{"compound": "orthorhombic Ag2Te3", "space_group": "Immm", "system": "(010)-oriented surface, 8.7 Å slab", "method": "HISS", "density of states within about 0.2 eV of the Fermi level [states/eV per atom]": 0.227}
{"compound": "hexagonal La2PdAgGe2", "space_group": "P-6m2", "system": "(11-20)-oriented surface, 11.0 Å slab", "method": "rMS-RPBEl", "density of states within about 0.2 eV of the Fermi level [states/eV per atom]": 0.703}
{"compound": "tetragonal TaRuO4", "space_group": "I4_1md", "system": "(110)-oriented surface, 9.6 Å slab", "method": "PBEsol", "density of states within about 0.2 eV of the Fermi level [states/eV per atom]": 0.409, "spin polarisation near the Fermi level [%]": -13.27, "largest spin moment on one atom [μB]": 0.585}
{"compound": "Sc4ZrPd5", "space_group": "P4/mmm", "system": "(101) surface, 9.5 Å film", "method": "rev-vdW-DF2", "density of states within about 0.2 eV of the Fermi level [states/eV per atom]": 0.789}
{"compound": "rhombohedral Ni2CuAl2", "space_group": "R3m", "system": "(11-20)-oriented surface, 9.3 Å slab", "method": "LDA", "density of states within about 0.2 eV of the Fermi level [states/eV per atom]": 0.595}
{"compound": "tetragonal BaMg2Si2", "space_group": "I4/mmm", "system": "(100)-oriented surface, 13.8 Å slab", "method": "PBEsol", "density of states within about 0.2 eV of the Fermi level [states/eV per atom]": 0.383}
{"compound": "tetragonal LaAu2GaSi", "space_group": "P4/nmm", "system": "(100)-oriented surface, 6.5 Å slab", "method": "HSE06", "remark": "doubtful", "density of states within about 0.2 eV of the Fermi level [states/eV per atom]": 0.271}
{"compound": "PtTa2Se6", "space_group": "C2/m", "method": "HSE06+D3(BJ)", "density of states within about 0.2 eV of the Fermi level [states/eV per atom]": 0.138}
{"compound": "orthorhombic BaPd2Al5", "space_group": "Immm", "system": "(010)-oriented surface, 11.0 Å slab", "method": "r²SCAN", "density of states within about 0.2 eV of the Fermi level [states/eV per atom]": 0.404}
{"compound": "Hf2Ga2Al", "space_group": "Fdd2", "system": "(100) surface, 9.3 Å film", "method": "r²SCAN", "density of states within about 0.2 eV of the Fermi level [states/eV per atom]": 0.590}
{"compound": "monoclinic Sc2FeSi2", "space_group": "C2/m", "method": "HSE06", "density of states within about 0.2 eV of the Fermi level [states/eV per atom]": 0.358}
{"compound": "tetragonal TiPd2", "space_group": "I4/mmm", "system": "(001)-oriented surface, 8.6 Å slab", "method": "optB88-vdW", "density of states within about 0.2 eV of the Fermi level [states/eV per atom]": 0.927}
{"compound": "tetragonal SrMgPdGe2", "space_group": "I-4m2", "system": "(100)-oriented surface, 8.6 Å slab", "method": "SCAN+rVV10", "remark": "doubtful", "density of states within about 0.2 eV of the Fermi level [states/eV per atom]": 0.459}
{"compound": "monoclinic Ba3LaS4", "space_group": "P2/c", "system": "(010)-oriented surface, 8.7 Å slab", "method": "HISS", "density of states within about 0.2 eV of the Fermi level [states/eV per atom]": 0.472}
{"compound": "orthorhombic Pd6Al5", "space_group": "Immm", "system": "(001)-oriented surface, 19.3 Å slab", "method": "r²SCAN", "density of states within about 0.2 eV of the Fermi level [states/eV per atom]": 0.370}
{"compound": "TiMo3", "space_group": "Fm-3m", "system": "(110) surface, 4.4 Å film", "method": "PBEsol", "remark": "doubtful", "density of states within about 0.2 eV of the Fermi level [states/eV per atom]": 1.085}
{"compound": "tetragonal BaIrNiAs2", "space_group": "I-4m2", "system": "(100)-oriented surface, 6.0 Å slab", "method": "r2SCAN+rVV10", "density of states within about 0.2 eV of the Fermi level [states/eV per atom]": 0.284}
{"compound": "PdAg4Sn", "space_group": "C2/m", "method": "mBEEF", "density of states within about 0.2 eV of the Fermi level [states/eV per atom]": 0.304}
{"compound": "tetragonal CaRu2As2", "space_group": "I4/mmm", "system": "(100)-oriented surface, 4.2 Å slab", "method": "r²SCAN", "density of states within about 0.2 eV of the Fermi level [states/eV per atom]": 0.974}
{"compound": "TiNi2Al5", "space_group": "I4/mmm", "system": "(100) surface, 3.9 Å film", "method": "LDA", "density of states within about 0.2 eV of the Fermi level [states/eV per atom]": 0.836}
{"compound": "rhombohedral BaIrIn2", "space_group": "R3m", "system": "(11-20)-oriented surface, 9.3 Å slab", "method": "HSE06", "density of states within about 0.2 eV of the Fermi level [states/eV per atom]": 0.662}
{"compound": "hexagonal VNbCSn", "space_group": "P-6m2", "system": "(11-20)-oriented surface, 6.3 Å slab", "method": "HSE06", "density of states within about 0.2 eV of the Fermi level [states/eV per atom]": 0.502}
{"compound": "Sc5PtAu4", "space_group": "P4/mmm", "system": "(110) surface, 4.7 Å film", "method": "PBEsol", "remark": "doubtful", "density of states within about 0.2 eV of the Fermi level [states/eV per atom]": 0.956}
{"compound": "monoclinic TaS5", "space_group": "P2_1/m", "system": "nanosheet, 2L", "method": "r²SCAN", "density of states within about 0.2 eV of the Fermi level [states/eV per atom]": 0.257}